r2SCAN on HSE06 geometries gives Si_Hf in monoclinic HfO2 (charge -1, spin 1/2, about C1 symmetry, nucleus: O with 1 Si at 1.70 Å and 2 Hf at 2.13 Å, 1.7 Å from the atom with the most spin) a quadrupole coupling eQVzz/h of ¹⁷O of 2.40 MHz and a net spin on the atom (in its Voronoi cell) of 0.044 electrons.

r2SCAN with half a core hole predicts that an O atom (neighbours Ga at 1.83 Å (which has 4 O), In at 2.10 Å (5 O), In at 2.30 Å (5 O)) in amorphous InGaZnO4 (cooled at 270 K/ps) (defect-free, quenched sample 3, 1 eV broadening, energy scale calibrated to ZnO's measured peak) (remark: not checked against measurements; a learned potential made the glass) has a peak cross-section of the O K-edge absorption (1st of 3 peaks) of 0.80 Mb, a peak cross-section of the O K-edge absorption (2nd of 3 peaks) of 1.12 Mb and a peak cross-section of the O K-edge absorption (3rd of 3 peaks) of 0.79 Mb.

DFT (r2SCAN) gives an In atom (bonded to 5 O; 3.70 Å from the defect) at interstitial H (charge +1; as a hydroxyl; nearest metals Zn at 2.5 Å, In at 2.5 Å, Ga at 2.6 Å, Zn at 2.7 Å and Zn at 3.0 Å) in amorphous In-Ga-Zn oxide (In:Ga:Zn = 5:1:6) (remark: such values missed their lab check, which had only other elements; a learned potential made the glass; includes a lasting rearrangement of the glass) a quadrupole coupling C_Q of ¹¹⁵In of -269 MHz and a field-gradient asymmetry η of 0.58.

PBE0-D3(BJ)/SMD//B3LYP-D4 gives the wet-etch step in which HF in water breaks the Ge-Si bond of the SiGe cluster model GeH2(OH)-SiH3 (extra explicit H2O: 3, etchant: 1 mol/L, pathway: direct, no adduct) (remark: this method missed its lab check; ωB97M-V's barriers for Ge and SiGe are far above those from measured etch rates) a Gibbs energy barrier at 25 °C (largest rise from the reactants or any minimum reached first) of 146.4 kJ/mol and a log10 of the Eyring rate per bond in s⁻¹ (25 °C, 1 mol/L of etchant) of -12.9.

r2SCAN-D4//ωB97X-D3(BJ) predicts that the gas-phase reaction Si(CH3)3(NHSi(CH3)3) + Si(NH2)4 → Si(CH3)3(NHSi(NH2)3) + Si(CH3)3(NH2) (second reactant: a molecular model of an amino group; surface modeled: silicon nitride) (remark: not checked against measurements) has an activation enthalpy at 298 K (from separated reactants, singlet path) of 151.0 kJ/mol.

scalar-relativistic ωB97M-V predicts that a pair of neutral C and Pd atoms in vacuum (lowest-lying state found, classical elastic scattering, repulsive part of the interaction, vs. relative kinetic energy) (remark: not checked against measurements) has a momentum-transfer cross section (at 100 eV) of 2.33 Å², a momentum-transfer cross section (at 300 eV) of 1.44 Å², a momentum-transfer cross section (at 1000 eV) of 0.707 Å² and a momentum-transfer cross section (at 3000 eV) of 0.310 Å².

LAK on r2SCAN geometries predicts that an O atom (neighbours Ga at 1.82 Å (which has 4 O), Zn at 1.89 Å (4 O), Zn at 1.92 Å (4 O); 3.0 Å from the defect) at an O vacancy (charge +1; the missing O was bonded to 1 Ga and 2 Zn; nearest metals Zn at 1.8 Å, Ga at 1.8 Å, Ga at 2.8 Å, Zn at 2.9 Å and Zn at 3.4 Å) in amorphous multicomponent oxide with In, Ga and Zn cations in a mole ratio of 1:3:6 (remark: not checked against measurements; a learned potential made the glass; it may ionize in a larger cell; this form is never the stable one in HSE06) has an isotropic ¹⁷O hyperfine coupling of -27.1 MHz, a principal ¹⁷O hyperfine value (smallest in size) of -19.5 MHz, a principal ¹⁷O hyperfine value (middle in size) of -19.6 MHz and a principal ¹⁷O hyperfine value (largest in size) of -42.2 MHz.

ωB97M-V/SMD//B3LYP-D4 with no outer waters gives aqueous [Ce(C3H2O4)(H2O)8]⁺ (tricapped trigonal prismatic, doublet, ligand bound by 1 carboxyl O; ligand, in any protonation state: malonate) a Wiberg bond order from Ce to the ligand's carboxyl O of 0.41, a lowest Wiberg bond order from Ce to water of 0.26 and a highest Wiberg bond order from Ce to water of 0.31.

harmonic transition-state theory on r2SCAN+rVV10//rev-vdW-DF2 gives the reaction Ru(tmm)(CO)3* + O* → Ru(CH2C(CH)CH2)(CO)3* + OH* on Ru(0001) (tmm: trimethylenemethane) (remark: the same calculation in rev-vdW-DF2 missed its lab check on barriers) a log10 of the forward rate constant in s⁻¹ (200 °C, per site at unit coverages) of -3.1, a log10 of the forward rate constant in s⁻¹ (300 °C, per site at unit coverages) of -0.3 and a log10 of the forward rate constant in s⁻¹ (400 °C, per site at unit coverages) of 1.6.

HSE06 on r2SCAN geometries predicts that an O atom (bonded to 1 Ga and 2 Zn at 1.80 to 1.93 Å) in amorphous Ga-Zn oxide (Ga:Zn = 1:2) (defect-free, quenched sample 2) (remark: such values missed their lab check; a learned potential made the glass) has a quadrupole coupling C_Q of ¹⁷O of 4.27 MHz.

rev-vdW-DF2 gives an ordered monolayer of the thiol C2H6S (R-SH → RS* + H*, R = ethyl, H* on a surface anion) on pristine m-WO3(001) (3.69 molecules per square nanometre, with 2 in the computational cell) (remark: this kind of calculation missed its lab check; protons moved, so the layer isn't quite the equation's product) a monolayer thickness (from the uncoated surface's top atom to the molecules', not counting H) of 2.4 Å.

hybrid DFT (HSE06) gives oxygen vacancy in 2:1:3 amorphous In-Ga-Zn oxide (In:Ga:Zn cation ratio) (averaged over 4 sites with 2 In and 2 Zn around the O site) (remark: a learned potential made the glass; probably too shallow; leaves out levels buried in the valence band; some of its traps are shallow in r2SCAN, and may ionise in a larger cell) a filled Kohn-Sham defect level relative to the conduction band minimum (charge 0) of -1.29 eV.

DFT (r2SCAN) gives an In atom (bonded to 6 O; 3.56 Å from the defect) at an O vacancy (charge +2; the missing O was bonded to 3 In; nearest metals In at 2.1 Å, In at 2.1 Å, In at 2.3 Å, In at 3.5 Å and In at 3.6 Å) in In2O3 with an amorphous structure (remark: not checked against measurements; a learned potential made the glass; includes a lasting rearrangement of the glass; without the cell's charged background, about 0.2 eV higher per unit of positive charge; with the core hole its sign may differ) an initial-state In 1s binding-energy shift (relative to its element's mean in the defect-free film) of -0.42 eV and an initial-state In 1s binding-energy shift (relative to the same atom without the defect) of -0.44 eV.

HSE06 on r2SCAN+rVV10 geometries gives monolayer MoS2 on a polar monolayer of α-In2Se3-type Ga2S3 (2×2 on √3×√3 cells, rotated by 30°, the polar layer strained to fit, the polar layer's dipole towards MoS2, which lies on its fourfold side) (remark: not checked against measurements) a computed band gap of 1.85 eV.

RPBE + defect scattering theory predicts that Cl_i in PtSi [#62] (remark: not checked against measurements; the crystal distorts easily, so it may depend on the cell; a host atom left its site as it relaxed) has a residual resistivity in the dilute limit (averaged over directions) of 48.7 μΩ cm per at.%.

PBE0-D3(BJ)/SMD//B3LYP-D4 with 12 explicit outer waters gives the aqueous-phase ligand exchange [Ni(H2O)6]²⁺ + C6H4N3⁻ → [Ni(C6H4N3)(H2O)5]⁺ + H2O (ligand, in any protonation state: benzotriazole) (remark: the same calculation in ωB97M-V/SMD missed its lab check; the method's mean absolute error on like measurements is 2.2 log units) a log10 of the binding constant at 25 °C of 8.1.

LAK on r2SCAN geometries gives an O atom (bonded to 2 In, 1 Ga and 1 Zn; 3.45 Å from the defect) at an O vacancy (charge 0; the missing O was bonded to 3 In and 1 Zn; nearest metals In at 1.9 Å, In at 2.0 Å, In at 2.4 Å, Zn at 2.7 Å and Ga at 3.6 Å) in amorphous multicomponent oxide with In, Ga and Zn cations in a mole ratio of 4:1:1 (remark: such values missed their lab check; a learned potential made the glass; it may ionize in a larger cell) a quadrupole coupling C_Q of ¹⁷O of 1.18 MHz.

r2SCAN+rVV10 gives Zr(NEtMe)4 adsorbed on bare α-quartz SiO2(0001), closed by siloxane bridges (molecularly adsorbed at 0.70 per nm²) (remark: not checked against measurements) an adsorption energy (negative if bound) of -0.76 eV.

DFT-PBEsol predicts that wurtzite GaN alloyed with Mg and Ta at 8.33% and 4.17% of the cation sites, respectively (cell and ions relaxed to zero stress, one Ga42Mg4Ta2N48 SQS cell, single ferroelectric domain) (remark: not checked against measurements) has an elastic constant C11 of 315 GPa, an elastic constant C12 of 124 GPa, an elastic constant C13 of 97 GPa, an elastic constant C33 of 335 GPa and an elastic constant C44 of 84 GPa.

one-shot HSE06 on r2SCAN+rVV10 orbitals and geometries gives an unsupported 8-cation-layer (010) slab cleaved from ferroelectric o-ZrO2 (Pca21) (polar axis: c, adsorbed H2O: 2 per face, cell area: 27 Å²) (remark: not checked against measurements; sensitive to the arrangement of H; the k-mesh can miss a band edge) an ionisation energy (mean of both faces) of 7.96 eV, an electron affinity (mean of both faces) of 2.28 eV and a computed band gap (counting any surface states) of 5.68 eV.

ωB97X-D3(BJ) predicts that the gas-phase protolysis Rh(acac)(cod) + HCOOH → Rh(HCOO)(cod) + Hacac (Hacac: acetylacetone (enol), acac: acetylacetonate, cod: 1,5-cyclooctadiene) has an activation entropy at 298 K and 1 bar (from separated reactants, singlet path) of -174.0 J/(mol K) and a zero-point contribution to the activation enthalpy (from separated reactants, singlet path) of -8.0 kJ/mol.

LC-ωPBE-D3(BJ)/SMD//B3LYP-D4 predicts that the aqueous cleavage of the Si-N bond of SiF3-N(SiH3)2 (a cluster model of silicon nitride) by water (3 further explicit waters, in pure water, associative path) (remark: this method missed its lab check) has a Gibbs energy of the reactant complex relative to the separated reactants (25 °C) of 28.4 kJ/mol, a Gibbs energy of the first intermediate relative to the separated reactants (adduct, 25 °C) of 1.4 kJ/mol, a Gibbs energy of the second transition state relative to the separated reactants (H transfer, 25 °C) of 25.5 kJ/mol, a Gibbs energy of the second intermediate relative to the separated reactants (adduct, 25 °C) of -2.8 kJ/mol, a Gibbs energy of the third transition state relative to the separated reactants (Si-N breaks, 25 °C) of 12.4 kJ/mol and a Gibbs energy of the product complex relative to the separated reactants (25 °C) of -24.3 kJ/mol.

r2SCAN+rVV10 predicts that a full inhibitor layer of p-toluidine (bound by toluidine → C7H8N* + ½ H2) on clean Cu(111) surface (1.48 nm² slab cell, inhibitor loading 4.0 molecules/nm²) has a work function of 3.36 eV.

B2GP-PLYP-D3(BJ)//ωB97X-D3(BJ) predicts that the RhCl2 + H⁺ + 2e⁻ channel in the electron ionization of gas-phase RhHCl2 (remark: not checked against measurements; a ground state's spin is unsure) has a thermochemical threshold energy at 0 K of 15.90 eV.

rev-vdW-DF2 gives Mo substituting for one W atom at a depth of 4.4 Å in W(110) a height of Mo above the clean surface's top atoms of -4.42 Å, a displacement of Mo from the lattice site of 0.00 Å, a distance from Mo to the nearest W of 2.74 Å, a Bader charge of Mo of 0.13 e and a largest displacement of a host atom of 0.01 Å.

r2SCAN+rVV10 predicts that the reaction O-H* + TiCl4 → O-TiCl3* + HCl at a full inhibitor layer of acetic acid (bound by AcOH + OH* → C2H3O2* + H2O; 4.1 per nm²), less one molecule per cell, on a-TiO2 with a surface OH coverage of 4.1 per nm² (A = 1.46 nm² per cell) (remark: not checked against measurements; one patch of a glass that a learned potential made) has a transition-state energy (relative to the separated reactants) of -0.44 eV, an activation barrier (from the adsorbed state) of 0.38 eV, a shift of the transition-state energy by the inhibitor (inhibited less uninhibited surface, each at its best site) of 0.63 eV, a reaction energy (from the separated reactants to the adsorbed products) of -0.81 eV and a reaction energy (from the separated reactants to the separated products) of -0.49 eV.

r2SCAN-D4/SMD//B3LYP-D4 gives the wet-etch step in which H3PO4 in water breaks the In-O bond of the In2O3 cluster model In(OH)2(H2O)-OIn(OH)2(H2O) (3 additional explicit water molecules, 1 M etchant, alternative to the lowest pathway found, incoming group binds to the metal first) (remark: this method missed its lab check; the metal has fewer neighbors than in many solids, so may react far more easily than its film; the metal may hold too few waters; ωB97M-V's barriers on metals are below measured ones; forms with a further bridge, which can be much lower, were left out) a Gibbs energy barrier at 25 °C (largest rise from the reactants or any minimum reached first) of 39.3 kJ/mol.

ωB97X-D3(BJ) gives gaseous SiMe3(OH)⁺ (doublet, cation of: hydroxytrimethylsilane) a highest Hirshfeld spin population on one methyl ligand of 0.67 and a Hirshfeld spin population on the hydroxo ligand of 0.07.

r2SCAN ΔSCF predicts that an O atom (bonded to 2 Ti at 1.92 to 2.09 Å and 1 Zr at 2.03 Å; 2.5 Å from the defect's centre; 1.8 Å into the amorphous ZrO2 from the electrode's outer plane) at interstitial O (1.7 Å into the amorphous ZrO2 from the electrode's outer plane) in a stack of a-ZrO2 between two TiN(001) contacts (5.2 extra O/nm²) (remark: atoms' shifts narrowly missed their lab check; one small model of the interface; includes a wider rearrangement of the stack; atoms move off their sites; the shift's zero is unsure by a few tenths of an eV) has a core-level O 1s binding-energy shift (relative to the mean line 3 to 5.5 Å from the metal in the amorphous ZrO2 without the defect) of -0.44 eV.

transition-state theory on r2SCAN+rVV10 predicts that the reaction HfCp2Me2 → Hf(C5H5)2Me* + Me* (with further changes of bonds; HfCp2Me2 = bis(cyclopentadienyl)dimethylhafnium) on bare C54-TiSi2(001) (1.57 nm² cell, gas at 10 Pa) (remark: this method missed its lab check on sticking probabilities; a lower path may exist; a lower, reacted state exists; the slab has a lower form; with estimated vibrations) has a log10 of the prefactor of the reaction from the adsorbed state in s⁻¹ (250 °C) of 10.8 and a log10 of the rate constant of the reaction from the adsorbed state in s⁻¹ (250 °C) of 4.1.

rev-vdW-DF2 predicts that SiH4 adsorbed on the Mo(110) surface precovered with 10.7 × 10^14 O atoms/cm² (in-plane cell area 1.12 nm²) (remark: an adsorbed state may be short-lived; it may split as it lands; the layer has a lower arrangement that the search missed) has a net Bader charge on the adsorbate of 0.02 e, a work function change on adsorption of -0.33 eV and a highest harmonic wavenumber of the adsorbate of 2199 cm-1.

rev-vdW-DF2 gives the surface reaction SiN(ads) → N(ads) + Si(ads) on Al/Ir-terminated IrAl(110) a N-Si distance in the transition state (breaking bond) of 2.69 Å, a magnitude of the transition state's imaginary frequency (rigid slab) of 49 cm-1, a net Bader charge on the adsorbate in the transition state of -0.94 e and a zero-point correction to the forward barrier of -0.03 eV.